Relaxed structures from a DFT study of the reaction O-Co(iPr-amd)* + NH3 → O-Co(NH2)* + HiPr-amd (co-reactant's ligand exchange; following O-H* + Co(iPr-amd)2 → O-Co(iPr-amd)* + HiPr-amd; the grafted Co is bonded to one O and one OH of the surface; iPr-amd = N,N'-diisopropylacetamidinato) on α-cristobalite SiO2(101) with 4.9 single silanols per nm²

They can include metastable forms and reference structures, such as a clean host or a free molecule. Learned potentials proposed many of the starting structures, and made any amorphous part.

A slab (C8CoH32N2O64Si32, net moment 3 μB), relaxed in r2SCAN+rVV10 with the first 40 atoms held:
139
Lattice="12.8567 0 0 -2.0524 12.6918 0 0 0 27.5" pbc="T T F"
H 7.08 2.814 6
H 3.353 5.987 6
H -0.375 9.16 6
H 8.755 12.333 6
H 1.73 0.184 6.474
H 10.859 3.357 6.474
H 7.132 6.53 6.474
H 3.405 9.703 6.474
O 5.86 1.102 7.332
O 2.133 4.275 7.332
O 11.262 7.448 7.332
O 7.535 10.621 7.332
Si 6.589 2.542 7.355
Si 2.862 5.715 7.355
Si -0.866 8.888 7.355
Si 8.264 12.061 7.355
Si 2.254 0.294 7.843
O 9.266 0.518 7.774
Si 11.383 3.467 7.843
O 5.539 3.691 7.774
Si 7.656 6.64 7.843
O 1.812 6.864 7.774
Si 3.929 9.813 7.843
O 10.942 10.037 7.774
O 0 2.816 7.898
O 9.129 5.989 7.898
O 5.402 9.162 7.898
O 1.675 12.335 7.898
Si 5.232 0.017 8.345
O 2.383 1.84 8.29
Si 1.505 3.19 8.345
O 11.512 5.013 8.29
Si 10.634 6.363 8.345
O 7.785 8.186 8.29
Si 6.907 9.536 8.345
O 4.058 11.358 8.29
O 7.806 2.577 8.414
O 4.078 5.75 8.414
O 0.351 8.923 8.414
O 9.48 12.096 8.414
Si 5.38 4.897 8.848
Si 9.105 1.718 8.856
O 10.407 2.674 8.866
O 6.682 5.851 8.863
Si 1.649 8.063 8.851
O 2.953 9.018 8.863
Si 10.779 11.236 8.854
O -0.778 12.194 8.863
O 5.231 0.674 9.824
O 1.526 3.804 9.838
O 10.661 7.006 9.822
O 6.931 10.191 9.819
O 1.456 7.446 10.33
O 10.569 10.654 10.345
O 8.915 1.148 10.361
O 5.205 4.342 10.353
O 9.23 5.312 11.225
O 5.472 8.509 11.201
O 1.715 11.701 11.202
Si 4.543 0.42 11.264
O 0.048 2.149 11.26
Si 0.85 3.558 11.279
Si 9.993 6.744 11.26
Si 6.266 9.917 11.254
O -0.159 4.78 11.602
O 8.955 7.933 11.599
O 5.229 11.106 11.616
O 3.568 1.642 11.664
Si 9.385 1.34 11.901
Si 5.671 4.571 11.884
Si 1.931 7.698 11.859
Si 11.08 10.835 11.875
O 3.405 7.08 12.116
O -0.311 10.216 12.073
O 10.85 0.728 12.161
O 7.138 3.954 12.152
O 2.065 9.263 12.172
O 9.483 2.899 12.303
O 5.8 6.133 12.28
O -1.682 12.402 12.261
O 5.736 0.432 12.378
Si 12.407 1.089 12.389
O 1.984 3.563 12.431
Si 8.692 4.303 12.38
O 11.149 6.77 12.39
Si 4.938 7.495 12.354
O 7.422 9.933 12.384
Si 1.233 10.648 12.372
Si -0.379 5.914 12.738
Si 8.744 9.065 12.74
Si 4.994 12.254 12.718
O 8.325 0.538 12.842
Si 3.353 2.78 12.805
O 4.597 3.814 12.816
O 0.888 6.912 12.823
O 10.021 10.049 12.825
O 8.947 5.015 13.829
O 5.143 8.237 13.8
O 1.501 11.268 13.791
O -0.218 1.751 13.863
H 9.867 4.997 14.133
H 6.047 8.205 14.144
H 0.675 1.668 14.221
O -0.731 5.2 14.163
O 8.386 8.344 14.159
H 4.772 10.573 14.197
O 4.621 11.53 14.165
O 3.099 2.168 14.279
H 6.743 2.243 14.303
H -0.32 4.346 14.338
H 8.717 7.447 14.285
H 3.84 1.878 14.856
H 5.742 3.509 15.017
Co 2.636 12.125 14.97
C 6.577 2.834 15.207
H 7.47 3.436 15.383
H -0.024 10.339 15.802
H 7.838 0.499 15.894
N 5.151 1.06 16.087
H -0.906 11.837 16.077
C 6.292 1.927 16.388
C -0.431 10.992 16.577
N 1.664 12.192 16.716
C 7.524 1.098 16.751
H 8.355 1.745 17.04
C 4.405 0.553 17.096
H -1.191 10.446 17.139
H 6.04 2.565 17.245
H 1.803 9.624 17.483
C 0.685 11.467 17.5
H 7.315 0.416 17.579
C 1.347 10.293 18.217
H 0.244 12.136 18.252
H 4.144 2.203 18.434
C 4.389 1.141 18.474
H 0.614 9.723 18.791
H 5.377 1.055 18.93
H 2.13 10.637 18.897
H 3.672 0.634 19.115

A slab (CoH17NO64Si32, net moment 1 μB), relaxed in r2SCAN+rVV10 with the first 40 atoms held:
115
Lattice="12.8567 0 0 -2.0524 12.6918 0 0 0 27.5" pbc="T T F"
H 7.08 2.814 6
H 3.353 5.987 6
H -0.375 9.16 6
H 8.755 12.333 6
H 1.73 0.184 6.474
H 10.859 3.357 6.474
H 7.132 6.53 6.474
H 3.405 9.703 6.474
O 5.86 1.102 7.332
O 2.133 4.275 7.332
O 11.262 7.448 7.332
O 7.535 10.621 7.332
Si 6.589 2.542 7.355
Si 2.862 5.715 7.355
Si -0.866 8.888 7.355
Si 8.264 12.061 7.355
Si 2.254 0.294 7.843
O 9.266 0.518 7.774
Si 11.383 3.467 7.843
O 5.539 3.691 7.774
Si 7.656 6.64 7.843
O 1.812 6.864 7.774
Si 3.929 9.813 7.843
O 10.942 10.037 7.774
O 0 2.816 7.898
O 9.129 5.989 7.898
O 5.402 9.162 7.898
O 1.675 12.335 7.898
Si 5.232 0.017 8.345
O 2.383 1.84 8.29
Si 1.505 3.19 8.345
O 11.512 5.013 8.29
Si 10.634 6.363 8.345
O 7.785 8.186 8.29
Si 6.907 9.536 8.345
O 4.058 11.358 8.29
O 7.806 2.577 8.414
O 4.078 5.75 8.414
O 0.351 8.923 8.414
O 9.48 12.096 8.414
Si 9.107 1.721 8.848
O 10.407 2.677 8.864
Si 5.377 4.89 8.854
O 6.678 5.848 8.864
Si 1.651 8.066 8.858
O 2.955 9.019 8.862
Si 10.78 11.238 8.854
O -0.776 12.195 8.863
O 5.269 0.668 9.815
O 1.526 3.832 9.825
O 10.65 7.008 9.822
O 6.896 10.169 9.833
O 8.927 1.147 10.349
O 5.187 4.294 10.344
O 1.47 7.504 10.363
O 10.574 10.669 10.351
Si 4.549 0.419 11.231
O 0.043 2.199 11.244
O 9.14 5.39 11.234
O 1.718 11.699 11.187
Si 0.849 3.605 11.267
Si 9.959 6.787 11.257
O 5.445 8.546 11.31
Si 6.239 9.955 11.288
O 3.538 1.641 11.53
O -0.153 4.829 11.592
O 8.963 8.016 11.58
O 5.238 11.179 11.635
Si 9.401 1.4 11.877
Si 5.636 4.512 11.886
Si 1.91 7.746 11.908
Si 11.065 10.888 11.882
O -0.327 10.277 12.116
O 10.855 0.778 12.169
O 9.513 2.97 12.222
O 7.115 3.923 12.158
O 5.738 6.084 12.229
O 3.373 7.123 12.195
O -1.68 12.46 12.243
O 2.028 9.309 12.272
O 5.708 0.465 12.37
Si 12.409 1.147 12.383
O 2 3.601 12.405
Si 8.657 4.331 12.37
O 11.109 6.784 12.395
Si 4.928 7.466 12.413
O 7.412 9.993 12.404
Si 1.213 10.711 12.395
Si 3.319 2.714 12.726
Si -0.409 5.943 12.742
Si 8.736 9.125 12.74
Si 5.001 12.354 12.717
O 8.327 0.641 12.827
O 4.586 3.718 12.83
O 0.841 6.961 12.841
O 10.005 10.119 12.84
O -0.201 1.817 13.849
O 8.901 4.998 13.837
O 1.49 11.459 13.781
O 5.194 8.062 13.906
H 3.258 0.972 14.13
O 3.002 1.908 14.104
H 0.709 1.769 14.174
H 9.813 4.965 14.158
O -0.758 5.207 14.154
H 6.123 8.106 14.174
O 8.377 8.389 14.151
O 4.678 11.715 14.207
H -0.359 4.346 14.319
H 8.781 7.532 14.324
H 5.37 11.22 14.659
Co 2.823 10.909 14.931
H 3.913 8.781 15.652
N 3.433 9.604 16.002
H 3.168 9.461 16.968

A slab (CoH17NO64Si32, net moment 3 μB), relaxed in r2SCAN+rVV10 with the first 40 atoms held:
115
Lattice="12.8567 0 0 -2.0524 12.6918 0 0 0 27.5" pbc="T T F"
H 7.08 2.814 6
H 3.353 5.987 6
H -0.375 9.16 6
H 8.755 12.333 6
H 1.73 0.184 6.474
H 10.859 3.357 6.474
H 7.132 6.53 6.474
H 3.405 9.703 6.474
O 5.86 1.102 7.332
O 2.133 4.275 7.332
O 11.262 7.448 7.332
O 7.535 10.621 7.332
Si 6.589 2.542 7.355
Si 2.862 5.715 7.355
Si -0.866 8.888 7.355
Si 8.264 12.061 7.355
Si 2.254 0.294 7.843
O 9.266 0.518 7.774
Si 11.383 3.467 7.843
O 5.539 3.691 7.774
Si 7.656 6.64 7.843
O 1.812 6.864 7.774
Si 3.929 9.813 7.843
O 10.942 10.037 7.774
O 0 2.816 7.898
O 9.129 5.989 7.898
O 5.402 9.162 7.898
O 1.675 12.335 7.898
Si 5.232 0.017 8.345
O 2.383 1.84 8.29
Si 1.505 3.19 8.345
O 11.512 5.013 8.29
Si 10.634 6.363 8.345
O 7.785 8.186 8.29
Si 6.907 9.536 8.345
O 4.058 11.358 8.29
O 7.806 2.577 8.414
O 4.078 5.75 8.414
O 0.351 8.923 8.414
O 9.48 12.096 8.414
Si 9.107 1.721 8.849
O 10.407 2.676 8.864
Si 5.377 4.89 8.855
O 6.678 5.848 8.864
Si 1.65 8.067 8.858
O 2.956 9.018 8.863
Si 10.779 11.237 8.853
O -0.776 12.194 8.863
O 5.271 0.66 9.818
O 1.529 3.831 9.825
O 10.651 7.007 9.822
O 6.904 10.168 9.833
O 8.928 1.146 10.35
O 5.187 4.303 10.35
O 10.569 10.667 10.349
O 1.458 7.516 10.365
Si 4.56 0.404 11.238
O 0.061 2.184 11.243
O 9.154 5.376 11.232
O 1.729 11.683 11.201
Si 0.859 3.595 11.269
Si 9.966 6.778 11.259
O 5.461 8.529 11.299
Si 6.249 9.942 11.286
O 3.548 1.624 11.54
O -0.148 4.813 11.6
O 8.965 8 11.589
O 5.243 11.163 11.631
Si 9.411 1.391 11.875
Si 5.642 4.509 11.892
Si 1.912 7.737 11.907
Si 11.067 10.875 11.878
O -0.326 10.254 12.096
O 10.867 0.769 12.156
O 9.519 2.959 12.23
O 7.122 3.919 12.152
O 3.377 7.109 12.161
O -1.67 12.445 12.246
O 5.741 6.078 12.255
O 2.037 9.296 12.303
O 5.722 0.444 12.374
Si 12.421 1.134 12.38
O 2.013 3.591 12.404
Si 8.665 4.323 12.37
O 11.119 6.776 12.392
Si 4.926 7.462 12.407
O 7.418 9.982 12.404
Si 1.205 10.696 12.402
Si 3.329 2.702 12.731
Si -0.403 5.931 12.746
Si 8.741 9.113 12.747
Si 5.019 12.337 12.717
O 8.344 0.623 12.828
O 4.597 3.705 12.833
O 0.851 6.945 12.842
O 10.011 10.107 12.84
O -0.197 1.804 13.847
O 8.904 4.994 13.836
O 1.465 11.426 13.802
O 5.144 8.089 13.893
H 3.249 0.958 14.128
O 3.01 1.898 14.11
H 0.71 1.756 14.179
H 9.814 4.959 14.162
O -0.757 5.203 14.16
H 6.062 8.153 14.19
O 8.385 8.386 14.161
O 4.698 11.691 14.202
H -0.351 4.349 14.338
H 8.772 7.521 14.333
H 5.394 11.293 14.737
Co 2.867 10.794 14.854
H 4.026 8.897 15.931
N 3.573 9.772 16.169
H 3.274 9.738 17.134

A slab (CoH17NO64Si32, net moment 1 μB), relaxed in r2SCAN+rVV10 with the first 40 atoms held:
115
Lattice="12.8567 0 0 -2.0524 12.6918 0 0 0 27.5" pbc="T T F"
H 7.08 2.814 6
H 3.353 5.987 6
H -0.375 9.16 6
H 8.755 12.333 6
H 1.73 0.184 6.474
H 10.859 3.357 6.474
H 7.132 6.53 6.474
H 3.405 9.703 6.474
O 5.86 1.102 7.332
O 2.133 4.275 7.332
O 11.262 7.448 7.332
O 7.535 10.621 7.332
Si 6.589 2.542 7.355
Si 2.862 5.715 7.355
Si -0.866 8.888 7.355
Si 8.264 12.061 7.355
Si 2.254 0.294 7.843
O 9.266 0.518 7.774
Si 11.383 3.467 7.843
O 5.539 3.691 7.774
Si 7.656 6.64 7.843
O 1.812 6.864 7.774
Si 3.929 9.813 7.843
O 10.942 10.037 7.774
O 0 2.816 7.898
O 9.129 5.989 7.898
O 5.402 9.162 7.898
O 1.675 12.335 7.898
Si 5.232 0.017 8.345
O 2.383 1.84 8.29
Si 1.505 3.19 8.345
O 11.512 5.013 8.29
Si 10.634 6.363 8.345
O 7.785 8.186 8.29
Si 6.907 9.536 8.345
O 4.058 11.358 8.29
O 7.806 2.577 8.414
O 4.078 5.75 8.414
O 0.351 8.923 8.414
O 9.48 12.096 8.414
Si 9.112 1.726 8.835
O 10.409 2.681 8.863
Si 5.374 4.894 8.863
O 6.681 5.843 8.862
Si 1.643 8.063 8.854
O 2.953 9.013 8.865
Si 10.775 11.237 8.85
O -0.774 12.188 8.863
O 1.54 3.829 9.822
O 10.643 7.014 9.821
O 6.963 10.124 9.846
O 5.315 0.58 9.873
O 8.945 1.146 10.329
O 1.383 7.485 10.337
O 10.514 10.688 10.341
O 5.169 4.351 10.373
O 1.692 11.589 11.147
O 0.067 2.15 11.198
O 9.126 5.409 11.229
Si 4.566 0.272 11.268
Si 0.87 3.556 11.258
Si 9.973 6.788 11.267
O 5.464 8.476 11.266
Si 6.302 9.852 11.286
O 3.631 1.53 11.619
O -0.148 4.751 11.612
O 8.996 8.019 11.629
O 5.345 11.135 11.584
Si 9.425 1.445 11.839
Si 5.622 4.539 11.924
Si 1.868 7.673 11.87
Si 11.023 10.885 11.864
O 3.344 7.052 12.019
O -0.397 10.193 12.02
O 7.105 3.931 12.132
O 10.857 0.788 12.161
O 9.53 3.008 12.183
O -1.663 12.449 12.243
O 1.957 9.227 12.288
Si 12.421 1.135 12.364
O 2.035 3.512 12.377
Si 8.642 4.352 12.362
O 5.696 6.089 12.369
O 11.138 6.733 12.382
Si 4.853 7.476 12.416
Si 1.122 10.62 12.356
O 5.661 0.119 12.53
O 7.4 9.883 12.468
Si 5.15 12.266 12.692
O 8.293 0.729 12.759
Si 3.354 2.655 12.758
O 4.602 3.677 12.848
Si -0.408 5.869 12.757
O 0.858 6.868 12.847
Si 8.78 9.098 12.823
O 9.973 10.181 12.86
O 1.295 11.406 13.745
O -0.2 1.842 13.814
O 8.829 4.984 13.842
O 4.992 8.192 13.844
H 3.124 0.919 14.147
Co 3.091 11.335 14.132
H 0.698 1.793 14.168
O 3.026 1.884 14.154
O -0.759 5.14 14.168
H 9.732 5.108 14.162
O 5.059 11.606 14.222
H -0.468 4.228 14.281
O 8.711 8.421 14.283
H 4.236 8.728 14.274
H 8.143 7.656 14.408
H 5.556 10.79 14.381
N 3.187 9.761 15.073
H 2.278 9.32 15.18
H 3.573 9.869 16.009

A slab (CoH17NO64Si32, net moment 1 μB), relaxed in r2SCAN+rVV10 with the first 40 atoms held:
115
Lattice="12.8567 0 0 -2.0524 12.6918 0 0 0 27.5" pbc="T T F"
H 7.08 2.814 6
H 3.353 5.987 6
H -0.375 9.16 6
H 8.755 12.333 6
H 1.73 0.184 6.474
H 10.859 3.357 6.474
H 7.132 6.53 6.474
H 3.405 9.703 6.474
O 5.86 1.102 7.332
O 2.133 4.275 7.332
O 11.262 7.448 7.332
O 7.535 10.621 7.332
Si 6.589 2.542 7.355
Si 2.862 5.715 7.355
Si -0.866 8.888 7.355
Si 8.264 12.061 7.355
Si 2.254 0.294 7.843
O 9.266 0.518 7.774
Si 11.383 3.467 7.843
O 5.539 3.691 7.774
Si 7.656 6.64 7.843
O 1.812 6.864 7.774
Si 3.929 9.813 7.843
O 10.942 10.037 7.774
O 0 2.816 7.898
O 9.129 5.989 7.898
O 5.402 9.162 7.898
O 1.675 12.335 7.898
Si 5.232 0.017 8.345
O 2.383 1.84 8.29
Si 1.505 3.19 8.345
O 11.512 5.013 8.29
Si 10.634 6.363 8.345
O 7.785 8.186 8.29
Si 6.907 9.536 8.345
O 4.058 11.358 8.29
O 7.806 2.577 8.414
O 4.078 5.75 8.414
O 0.351 8.923 8.414
O 9.48 12.096 8.414
Si 9.111 1.725 8.843
O 10.408 2.681 8.861
Si 5.376 4.892 8.857
O 6.679 5.846 8.863
Si 1.646 8.066 8.856
O 2.955 9.013 8.864
Si 10.774 11.237 8.853
O -0.775 12.188 8.863
O 1.53 3.828 9.823
O 10.667 7.018 9.815
O 6.939 10.125 9.844
O 5.296 0.598 9.862
O 8.943 1.165 10.342
O 10.513 10.684 10.346
O 5.176 4.326 10.358
O 1.412 7.51 10.355
O 1.665 11.618 11.144
O 0.058 2.151 11.216
O 9.111 5.408 11.181
Si 9.959 6.786 11.238
Si 4.548 0.305 11.26
Si 0.854 3.562 11.258
O 5.395 8.575 11.328
Si 6.261 9.948 11.294
O 3.593 1.566 11.583
O -0.164 4.766 11.597
O 8.974 8.015 11.571
O 5.361 11.258 11.563
Si 9.39 1.455 11.868
Si 5.617 4.542 11.904
Si 1.849 7.712 11.902
Si 10.996 10.875 11.879
O 3.319 7.089 12.125
O -0.41 10.21 12.05
O 10.831 0.808 12.187
O 9.527 3.028 12.196
O 7.102 3.965 12.16
Si 8.647 4.373 12.343
O 5.689 6.112 12.283
O 1.943 9.263 12.333
O -1.715 12.438 12.269
Si 12.394 1.14 12.381
O 2.017 3.546 12.381
O 11.099 6.733 12.383
Si 4.85 7.489 12.408
Si 1.106 10.664 12.364
O 5.618 0.186 12.52
O 7.385 9.905 12.451
Si 3.337 2.677 12.737
Si -0.435 5.878 12.743
O 8.257 0.782 12.795
O 4.586 3.704 12.835
O 0.815 6.897 12.847
Si 8.733 9.072 12.776
Si 5.12 12.286 12.794
O 9.956 10.124 12.859
O 1.287 11.453 13.746
O -0.202 1.854 13.827
O 8.895 5.076 13.796
O 4.947 8.113 13.913
H 3.143 0.942 14.128
O 3.011 1.904 14.133
H 9.802 5.03 14.13
Co 3.094 11.576 14.116
H 0.708 1.813 14.154
O -0.784 5.136 14.151
H 8.652 7.344 14.2
O 8.486 8.295 14.177
H 5.801 8.475 14.181
O 4.923 11.601 14.219
H -0.476 4.228 14.258
H 3.497 9.37 14.984
N 3.032 10.173 15.414
H 2.082 9.917 15.663
H 3.553 10.411 16.252

A slab (CoH17NO64Si32, net moment 3 μB), relaxed in r2SCAN+rVV10 with the first 40 atoms held:
115
Lattice="12.8567 0 0 -2.0524 12.6918 0 0 0 27.5" pbc="T T F"
H 7.08 2.814 6
H 3.353 5.987 6
H -0.375 9.16 6
H 8.755 12.333 6
H 1.73 0.184 6.474
H 10.859 3.357 6.474
H 7.132 6.53 6.474
H 3.405 9.703 6.474
O 5.86 1.102 7.332
O 2.133 4.275 7.332
O 11.262 7.448 7.332
O 7.535 10.621 7.332
Si 6.589 2.542 7.355
Si 2.862 5.715 7.355
Si -0.866 8.888 7.355
Si 8.264 12.061 7.355
Si 2.254 0.294 7.843
O 9.266 0.518 7.774
Si 11.383 3.467 7.843
O 5.539 3.691 7.774
Si 7.656 6.64 7.843
O 1.812 6.864 7.774
Si 3.929 9.813 7.843
O 10.942 10.037 7.774
O 0 2.816 7.898
O 9.129 5.989 7.898
O 5.402 9.162 7.898
O 1.675 12.335 7.898
Si 5.232 0.017 8.345
O 2.383 1.84 8.29
Si 1.505 3.19 8.345
O 11.512 5.013 8.29
Si 10.634 6.363 8.345
O 7.785 8.186 8.29
Si 6.907 9.536 8.345
O 4.058 11.358 8.29
O 7.806 2.577 8.414
O 4.078 5.75 8.414
O 0.351 8.923 8.414
O 9.48 12.096 8.414
Si 9.109 1.72 8.85
O 10.406 2.678 8.865
Si 5.378 4.895 8.856
O 6.681 5.849 8.862
Si 1.649 8.063 8.852
O 2.952 9.02 8.862
Si 10.779 11.236 8.854
O -0.776 12.193 8.862
O 5.229 0.634 9.849
O 1.508 3.846 9.812
O 10.644 7.009 9.823
O 6.95 10.187 9.816
O 1.459 7.456 10.334
O 10.57 10.653 10.344
O 8.939 1.141 10.352
O 5.201 4.345 10.367
O 5.436 8.539 11.195
Si 6.249 9.935 11.235
Si 4.516 0.441 11.289
O 0.051 2.2 11.25
Si 0.828 3.623 11.252
O 9.163 5.381 11.252
Si 9.963 6.79 11.263
O 1.647 11.746 11.297
O 5.232 11.161 11.534
O -0.198 4.832 11.569
O 8.952 8.008 11.586
O 3.591 1.705 11.653
Si 9.407 1.383 11.885
Si 5.651 4.581 11.907
Si 1.912 7.719 11.867
Si 11.052 10.871 11.878
O 3.387 7.114 12.143
O -0.359 10.221 12.125
O 10.867 0.785 12.194
O 9.486 2.95 12.242
O 7.116 3.963 12.188
O 2.031 9.289 12.173
O -1.676 12.445 12.215
O 5.779 6.154 12.271
O 5.697 0.391 12.444
Si 12.433 1.14 12.392
O 1.992 3.679 12.364
Si 8.669 4.334 12.392
O 11.115 6.808 12.398
Si 4.925 7.519 12.358
O 7.374 9.966 12.393
Si 1.178 10.649 12.43
Si -0.411 5.946 12.73
Si 8.714 9.12 12.742
Si 5.034 12.272 12.674
O 8.32 0.596 12.811
Si 3.305 2.837 12.8
O 0.86 6.939 12.821
O 9.967 10.131 12.832
O 4.59 3.829 12.861
O 5.159 8.273 13.794
O -0.144 1.79 13.855
O 8.932 4.988 13.86
O 1.452 11.201 13.892
O -0.763 5.218 14.145
H 6.058 8.201 14.148
O 4.725 11.502 14.115
H 0.777 1.772 14.162
O 2.935 2.2 14.224
H 9.851 4.964 14.165
O 8.351 8.396 14.155
H 4.896 10.547 14.159
H -0.298 4.402 14.36
H 8.786 7.563 14.361
Co 2.793 12.244 14.58
H 3.699 1.818 14.795
H 5.723 1.847 15.223
N 5.02 1.166 15.49
H 4.925 1.204 16.498

A slab (CoH17NO64Si32, net moment 3 μB), relaxed in r2SCAN+rVV10 with the first 40 atoms held:
115
Lattice="12.8567 0 0 -2.0524 12.6918 0 0 0 27.5" pbc="T T F"
H 7.08 2.814 6
H 3.353 5.987 6
H -0.375 9.16 6
H 8.755 12.333 6
H 1.73 0.184 6.474
H 10.859 3.357 6.474
H 7.132 6.53 6.474
H 3.405 9.703 6.474
O 5.86 1.102 7.332
O 2.133 4.275 7.332
O 11.262 7.448 7.332
O 7.535 10.621 7.332
Si 6.589 2.542 7.355
Si 2.862 5.715 7.355
Si -0.866 8.888 7.355
Si 8.264 12.061 7.355
Si 2.254 0.294 7.843
O 9.266 0.518 7.774
Si 11.383 3.467 7.843
O 5.539 3.691 7.774
Si 7.656 6.64 7.843
O 1.812 6.864 7.774
Si 3.929 9.813 7.843
O 10.942 10.037 7.774
O 0 2.816 7.898
O 9.129 5.989 7.898
O 5.402 9.162 7.898
O 1.675 12.335 7.898
Si 5.232 0.017 8.345
O 2.383 1.84 8.29
Si 1.505 3.19 8.345
O 11.512 5.013 8.29
Si 10.634 6.363 8.345
O 7.785 8.186 8.29
Si 6.907 9.536 8.345
O 4.058 11.358 8.29
O 7.806 2.577 8.414
O 4.078 5.75 8.414
O 0.351 8.923 8.414
O 9.48 12.096 8.414
Si 9.107 1.721 8.848
O 10.408 2.676 8.864
Si 5.377 4.89 8.855
O 6.678 5.848 8.864
Si 1.65 8.066 8.857
O 2.956 9.018 8.863
Si 10.779 11.237 8.853
O -0.776 12.194 8.863
O 5.27 0.658 9.819
O 1.53 3.832 9.825
O 10.652 7.008 9.822
O 6.904 10.167 9.833
O 8.928 1.147 10.35
O 10.57 10.667 10.35
O 5.188 4.304 10.35
O 1.455 7.514 10.363
Si 4.561 0.402 11.24
O 0.064 2.181 11.241
O 9.155 5.375 11.231
O 1.731 11.682 11.205
Si 0.86 3.593 11.268
Si 9.967 6.777 11.258
O 5.461 8.529 11.299
Si 6.25 9.941 11.287
O 3.549 1.622 11.543
O -0.15 4.809 11.6
O 8.965 7.999 11.589
O 5.244 11.163 11.632
Si 9.412 1.391 11.874
Si 5.643 4.51 11.892
Si 1.912 7.733 11.905
Si 11.068 10.874 11.879
O -0.325 10.253 12.098
O 10.869 0.769 12.153
O 9.52 2.959 12.231
O 7.123 3.919 12.151
O 3.377 7.104 12.155
O -1.669 12.443 12.249
O 5.743 6.078 12.257
O 2.038 9.291 12.301
O 5.723 0.443 12.375
Si 12.422 1.134 12.379
O 2.014 3.592 12.404
Si 8.666 4.323 12.37
O 11.12 6.775 12.392
Si 4.925 7.461 12.406
O 7.419 9.981 12.404
Si 1.208 10.692 12.404
Si 3.33 2.703 12.732
Si -0.403 5.928 12.746
Si 8.742 9.111 12.748
Si 5.022 12.337 12.718
O 8.346 0.623 12.828
O 4.598 3.706 12.833
O 0.852 6.941 12.841
O 10.011 10.106 12.84
O -0.197 1.807 13.845
O 8.905 4.996 13.835
O 1.47 11.418 13.805
O 5.135 8.089 13.893
H 3.253 0.965 14.137
O 3.009 1.903 14.113
H 0.71 1.758 14.178
H 9.815 4.961 14.161
O -0.758 5.199 14.16
H 6.051 8.154 14.195
O 8.387 8.384 14.161
O 4.704 11.693 14.205
H -0.358 4.34 14.332
H 8.768 7.515 14.328
H 5.401 11.305 14.744
Co 2.874 10.796 14.859
H 4.016 8.899 15.954
N 3.577 9.783 16.183
H 3.276 9.762 17.147
